Calculated properties

clean (110) surface of tungsten, reaction C4H7O* → C3H7* + CO* at a full inhibitor layer of butanoic acid (bound by nPrCOOH → C4H7O* + O* + ½ H2; 4.0 per nm²), 1.48 nm² supercell by transition-state theory on rev-vdW-DF2//r2SCAN+rVV10 (remark: r2SCAN+rVV10 missed its lab check on layers' densities and losses; faster ways of decomposing weren't searched; the product can fall back, so it assumes a further step that takes 1 s; the products may lie far above their lowest places) → log10 of the net rate per site in s⁻¹ at 150 °C, ignoring competing reactions -19.7, log10 of the net rate per site in s⁻¹ at 250 °C, ignoring competing reactions -15.9, log10 of the net rate per site in s⁻¹ at 350 °C, ignoring competing reactions -13.4, log10 of the net rate per site in s⁻¹ at 450 °C, ignoring competing reactions -11.5